formula  symmetry  system  theory  remark  result
AgCaGaMgSe4  I-4, no. 82  -  r2SCAN meta-GGA  -  cell volume per atom 28 Å³ per atom
AgMgY2  Fm-3m, no. 225  neutral Mg_Ag, 32-atom supercell, referenced to the pure elements  PET-OMat-S (machine-learned potential)  -  E_form 0.3 eV
L12 TiAl3  Pm-3m  Nb substituting for Al, 1 in 24  DFT (PBEsol)  -  electronic DOS in a window of about ±0.4 eV centered on the Fermi energy 0.520 states/eV per atom
beta-Al2O5Ti  Cmcm, no. 63  Pd_Ti, substituted fraction x = 1/6  r2SCAN+D3(BJ)  -  substitution energy E_sub 9.8 eV
AlMo4Nb5  P4/mmm, no. 123  neutral H_i, 40-atom supercell, referenced to the pure elements  HSE06 hybrid DFT  doubtful: it includes the strain energy of another functional's geometry  E_form -0.3 eV
Cd4Zn3S6Se  R3m  neutral Cd interstitial, 42-atom cell  HSE06 hybrid DFT  -  calculated largest energy gap near the Fermi level 1.658 eV; calculated HOMO-LUMO energy gap ΔE_HL 1.658 eV
HfZrTi2Si8  Pm  Ta substituting for Ti (site 1 of 2), 1 in 4  DFT (PBEsol)  -  electronic DOS in a window of about ±0.4 eV centered on the Fermi energy 0.327 states/eV per atom
Ir2Rh(001) slab  I41/amd, no. 141  22.9 Å thin film  optB88-vdW  -  work function Φ 5.5 eV
BaV2O6  C222  S substituting for O (site 1 of 5), 1 in 18  PBEsol+U  -  calculated largest energy gap near the Fermi level 2.044 eV; calculated HOMO-LUMO energy gap ΔE_HL 2.044 eV
Cd2SeTe  Pmm2, no. 25  neutral V_Te (site 1 of 3), 24 atoms per supercell  r2SCAN meta-GGA  -  mean outward displacement of first-shell atoms from the defect site -0.336 Å; maximum displacement of a host atom from its unrelaxed position 1.169 Å
C4SiTa2Ti(11-20) slab  P3m1, no. 156  8.2 Å thin film  DFT-LDA  doubtful: it includes the strain energy of another functional's geometry  specific surface energy 2.4 J/m2
ScRh2PtB  P4/mmm  neutral Pt-on-Rh antisite, 30-atom cell, from the pure elements  HSE06 hybrid DFT  doubtful: it includes the strain energy of another functional's geometry  E_form 0.6 eV
Al4CuRu3  Pmmm, no. 47  Ga_Al (next to 6 Al and 8 Ru), substituted fraction x = 1/16  r2SCAN meta-GGA  -  unit-cell parameter a 3.059 Å; unit-cell edge length b 4.130 Å; c 8.337 Å; average distance from the impurity site to the 14 nearest atoms 2.766 Å; relative change in volume per atom 0.094 %
SeTe2  R3m, no. 160  nanosheet, 1-layer slab  r2SCAN+D3(BJ)  doubtful  ionization energy 5.8 eV
Cu2GeMgSe4(100) slab  I-42m, no. 121  14.3 Å thin film  PBEsol+D3  doubtful: it includes the strain energy of another functional's geometry  specific surface energy 1.1 J/m2
NiPd3Si4  Pm, no. 6  neutral V_Si (site 3 of 4), 32-atom supercell, referenced to the pure elements  AM05  doubtful: it includes the strain energy of another functional's geometry  E_form 1.4 eV
Cd4HgS4Se(11-20) slab  R3m, no. 160  8.3 Å thin film  HSE06 hybrid DFT  -  electron affinity χ 4.1 eV
As2SbSe6(010) slab  C2/c, no. 15  10.4 Å thin film  DFT (PBEsol)  -  work function Φ 5.3 eV
AmCl3  P63/m  (0001) surface, 8.2 Å film  TASK  doubtful: so small a gap may close between the k-points  calculated band gap 0.1 eV
NbSe2  P-6m2, no. 187  Sn_Se (site 4 of 4), substituted fraction x = 1/24  GFN1-xTB (tight binding)  -  electronic DOS in a window of about ±0.4 eV centered on the Fermi energy 1.157 states/eV per atom
IrRhCoAl3  P4mm  Pt substituting for Ir, 1 in 4  r2SCAN meta-GGA  -  unit-cell parameter a 2.944 Å; c 8.845 Å; average distance from the impurity site to the 14 nearest atoms 2.762 Å; relative change in volume per atom 0.721 %
AsRhTi  P31m, no. 157  Mn_Ti, substituted fraction x = 1/9  DFT (PBEsol)  -  substitution energy E_sub 2.0 eV
Ga2Si2O7  P21/c  (010) surface, 9.4 Å film  HSE06 hybrid DFT  -  nearest-neighbor distance averaged over all atoms 1.672 Å; film thickness measured between the outermost atomic centers 8.588 Å; shortest interatomic distance 1.576 Å
Ta2Co3Si  P63/mmc  (10-10) surface, 8.3 Å film  r2SCAN+rVV10  -  calculated band gap 0.0 eV